{"compound": "tetragonal Fe2Hf3Ni", "space_group": "P4/mmm", "system": "neutral Hf vacancy (next to 8 Fe), 24-atom supercell, referenced to the pure elements", "method": "LAK", "remark": "doubtful: it includes the strain energy of another functional's geometry", "defect formation enthalpy ΔH_f [eV]": 3.61}
{"compound": "triclinic AsGa2P", "space_group": "P1", "system": "neutral As vacancy (site 1 of 4), 32-atom supercell, referenced to the pure elements", "method": "MACE-MPA-0 (machine-learned potential)", "defect formation enthalpy ΔH_f [eV]": 2.72}
{"compound": "AgCu9", "space_group": "Pmmm", "system": "neutral Ag vacancy, 40-atom cell, Cu-rich", "method": "SevenNet-0 (machine-learned potential)", "defect formation enthalpy ΔH_f [eV]": 1.03}
{"compound": "tetragonal AlC4Ti8", "space_group": "I4/m", "system": "neutral Ti vacancy (site 2 of 2), 26-atom supercell, referenced to the pure elements", "method": "r2SCAN", "defect formation enthalpy ΔH_f [eV]": 4.83}